Simulation summary

La-Ir compound La3Ir [Pnma], (100) surface, 3.7-Å-thick slab by r²SCAN+D3(BJ) → electron work function 2.50 eV
Ga2AlBN4 [P-42m] by DFT (r2SCAN) → lattice constant a 4.249 Å, lattice parameter c 4.247 Å
W3MoGe2Si6 [C2/m], Al_Ge, Al doping level: 16.7% by DFT (r2SCAN) → electronic DOS in a window of about ±0.4 eV centered on the Fermi energy 0.169 states/eV per atom
SrRhO4 (strontium rhodium oxide) [C2/c] by MACE-MPA-0 (machine-learned potential) → Debye temperature (elastic) 277.4 K
CaMg2CdTe2Se2 [I4/mmm] by DFT (LDA) → elastic modulus C33 115.5 GPa, elastic modulus C44 28.31 GPa, frequency of the highest optical mode at Γ in the computed cell 218.0 1/cm, Poisson's ratio (Hill) 0.265, isotropic aggregate V_P 4.418 km/s, aggregate shear-wave velocity V_S 2.499 km/s
PbZrF6 (lead zirconium fluoride), thin film exposing the (110) face, ~9 Å thick, outermost F replaced by H by hybrid DFT (HSE06) → E_vac − E_CBM 2.62 eV
Ca-Pt-Pd-In compound CaPtPdIn [F-43m] by DFT (PBEsol) → electronic DOS in a window of about ±0.4 eV centered on the Fermi energy 0.455 states/eV per atom
Cr5Ge3C [P63/mcm], Mn substituting for Cr (8-fold site), 1 in 20 by SevenNet-l3i5 (machine-learned potential) → ΔE_sub -0.19 eV
Cs2RuO2Cl4 [I4/mmm] by DFT (PBEsol) → average volume per atom 28.3 Å^3/atom
Ba-Ga-Sn compound Ba2GaSn6 [Fm-3m], (110) surface, 14.4-Å-thick slab by r²SCAN+SOC → electron work function 3.40 eV
Cd2SiO4(001) [Fddd], 8.9-Å-thick slab by DFT (PBEsol) → ionization energy 6.78 eV
HfSnS4 (hafnium tin sulfide) [Imma] by optB88-vdW (remark: doubtful: the gap is so narrow that the bands may be inverted) → electron band mass 0.17 m_e